{"compound": "huntite-type CeSc3B4O12", "method": "r²SCAN", "remark": "the magnetic order is undecided", "magnetic moment [μ_B/atom]": 0.05}
{"compound": "GaAgTeSe", "space_group": "I2_12_12_1", "method": "a fit to the RPA's screening (on r2SCAN's bands)", "range-separation parameter of the model dielectric function [Å⁻¹]": 1.18}
{"compound": "InCuLi2", "space_group": "F-43m", "method": "r²SCAN", "formation energy per atom [eV atom⁻¹]": -0.24}
{"compound": "Co2ScB2", "space_group": "I4/mmm", "method": "PBEsol, quasi-harmonic to first order", "direction-averaged linear CTE at 300 K from PBEsol [ppm/°C]": 8.3, "average linear thermal expansion coefficient from 300 to 1000 K calculated with PBEsol [ppm/°C]": 9.6, "PBEsol Grüneisen parameter γ at 300 K": 1.50, "isochoric thermal pressure coefficient at 300 K calculated with the PBEsol functional [MPa/K]": 4.93}
{"compound": "ZrLa2O5", "space_group": "Pnma", "method": "HSE06", "calculated Eg [eV]": 5.60}
{"compound": "Mo2Ca3O7", "space_group": "Cmc2_1", "method": "r²SCAN", "remark": "without LO-TO splitting", "highest-frequency Γ mode without LO–TO splitting [cm⁻¹]": 690}
{"compound": "AcOF", "space_group": "F-43m", "method": "r²SCAN", "K0 [GPa]": 115}
{"compound": "6H-perovskite Ru2MgBa3O9", "system": "double counting: following, bands: r2scan, kelvin: 600, wavelength: 633", "method": "r2SCAN+DMFT at 600 K with a U on the anions", "DMFT reflectance at 633 nm [%]": 10, "α(633 nm) from DMFT [per μm]": 0.8, "DMFT absorption onset (α = 5 μm⁻¹) in the insulating state [eV]": 1.0, "solar-weighted absorptance of the 200-nm-thick insulator film from dynamical mean-field theory [%]": 49}